ZrPt4S7Se3 (P3m1) / LDA / density of states within about 0.4 eV of the Fermi energy: 0.127 states/eV per atom
TiSn3S7Te (P3m1), +1.2% uniaxial strain along [11-20] / MS0 (remark: doubtful: the average over energy may be far from the value at the Fermi level itself, and can even change the other way) / density of states within about 0.4 eV of the Fermi energy: 0.267 states/eV per atom
Mo10B4AsP (I422) / r²SCAN / density of states within about 0.4 eV of the Fermi energy: 0.634 states/eV per atom
Ti2Si2O7 (C2/m), +2.25% uniaxial strain along [010] / MS-B86bl / density of states within about 0.4 eV of the Fermi energy: 0.352 states/eV per atom / spin polarization near the Fermi level: 99.93 % / highest spin moment of any atom: 0.912 Bohr magnetons
Sn8GePb7 (P-4), at 1 GPa / LAK / density of states within about 0.4 eV of the Fermi energy: 0.141 states/eV per atom
Sn6Ge7Pb3 (Pm) / TASK / density of states within about 0.4 eV of the Fermi energy: 0.129 states/eV per atom
Ni4V2Ge5 (Ibam), on the lattice of Ti4V2Ge5 / r²SCAN+rVV10 / density of states within about 0.4 eV of the Fermi energy: 0.709 states/eV per atom
Sc6AgTeSe (P-62m) / PBEsol / density of states within about 0.4 eV of the Fermi energy: 1.078 states/eV per atom
TaS2 (Fmm2), started as Fmm2 / HSEsol / density of states within about 0.4 eV of the Fermi energy: 0.529 states/eV per atom
CoGe2 (cobalt digermanide) (Cmce) / optPBE-vdW / density of states within about 0.4 eV of the Fermi energy: 0.457 states/eV per atom
Ir3Fe (Cmcm), -1% biaxial strain in the (001) plane / PBEsol / density of states within about 0.4 eV of the Fermi energy: 1.080 states/eV per atom / highest spin moment of any atom: 2.236 Bohr magnetons / strain-induced change in total energy: 5.147 meV/atom / average in-plane normal stress (+ tensile, − compressive): -6.159 GPa
HfTiZr2Ta4Ge4 (P4mm) / BLYP / density of states within about 0.4 eV of the Fermi energy: 0.556 states/eV per atom
V2Mn4GeSi (P4/mmm), P4/mmm order with 100% unlike pairs / r²SCAN (remark: doubtful) / density of states within about 0.4 eV of the Fermi energy: 0.485 states/eV per atom / spin polarization near the Fermi level: -94.43 % / highest spin moment of any atom: 0.928 Bohr magnetons
HfZrVS6 (Cm), spins ferromagnetic / rVV10 / density of states within about 0.4 eV of the Fermi energy: 0.415 states/eV per atom / spin polarization near the Fermi level: 81.08 % / highest spin moment of any atom: 1.063 Bohr magnetons / polycrystalline shear modulus in the Voigt-Reuss-Hill approximation: 23.74 GPa / Young's modulus (Voigt–Reuss–Hill average): 59.28 GPa / Poisson's ratio (Voigt–Reuss–Hill average): 0.249
TiV3Te8 (R-3m), spins parallel / HSE06+D3(BJ) / density of states within about 0.4 eV of the Fermi energy: 0.310 states/eV per atom / spin polarization near the Fermi level: 35.51 % / highest spin moment of any atom: 1.811 Bohr magnetons
SrEu2Al6Ge6 (P-31m) / r²SCAN / density of states within about 0.4 eV of the Fermi energy: 0.957 states/eV per atom / spin polarization near the Fermi level: 90.41 % / highest spin moment of any atom: 6.480 Bohr magnetons
VSn2 (Fddd) / r²SCAN / density of states within about 0.4 eV of the Fermi energy: 0.645 states/eV per atom / energy relative to the P6422 phase: -181.7 meV/atom
La3Zr3Pd8 (R3) / rVV10+SOC / density of states within about 0.4 eV of the Fermi energy: 0.713 states/eV per atom
Ta2Sn2S7Se (P3m1) / r²SCAN / density of states within about 0.4 eV of the Fermi energy: 0.303 states/eV per atom
Pt4Rh2NiAl7 (C2/m) / r²SCAN+rVV10 / density of states within about 0.4 eV of the Fermi energy: 0.395 states/eV per atom
Pt2Ag (Cmmm) / r²SCAN / density of states within about 0.4 eV of the Fermi energy: 0.908 states/eV per atom
Cu6SnTeS8 (F-43m) / PBEsol / density of states within about 0.4 eV of the Fermi energy: 0.534 states/eV per atom
Nb3MoAl4 (P-1) / HSE06 / density of states within about 0.4 eV of the Fermi energy: 0.527 states/eV per atom
Ni4Sn3Sb (Cm) / PBEsol / density of states within about 0.4 eV of the Fermi energy: 0.469 states/eV per atom / total energy with respect to the Pmm2-ordered phase: -1.661 meV/atom
cubic PuAl3 / r²SCAN / density of states within about 0.4 eV of the Fermi energy: 0.912 states/eV per atom / highest spin moment of any atom: 4.932 Bohr magnetons
Mo15Ru (Pm-3m) / r²SCAN / density of states within about 0.4 eV of the Fermi energy: 0.758 states/eV per atom
Nb12O29 (C2/m), +1.6% biaxial strain in the (100) plane / r²SCAN / density of states within about 0.4 eV of the Fermi energy: 0.179 states/eV per atom / strain-induced change in total energy: 6.334 meV/atom / average in-plane normal stress (+ tensile, − compressive): 4.467 GPa
Ga6NSb5 (P3m1) / PBEsol / density of states within about 0.4 eV of the Fermi energy: 0.155 states/eV per atom
NbV2W9 (Immm), +5.4% shear strain between [010] and [001] / PBEsol / density of states within about 0.4 eV of the Fermi energy: 0.452 states/eV per atom / strain-induced change in total energy: 16.41 meV/atom / shear component of the stress tensor: 6.323 GPa
ordered Ta2V3Sn0.5Si0.5 (P-3m1) / MS2 / density of states within about 0.4 eV of the Fermi energy: 1.050 states/eV per atom
TiWNi2Si2 (P21/m), at 10 GPa / PBEsol / density of states within about 0.4 eV of the Fermi energy: 0.601 states/eV per atom
W3Se4 (P63/m) / MN15-L (remark: doubtful: the average over energy may be far from the value at the Fermi level itself, and can even change the other way) / density of states within about 0.4 eV of the Fermi energy: 0.520 states/eV per atom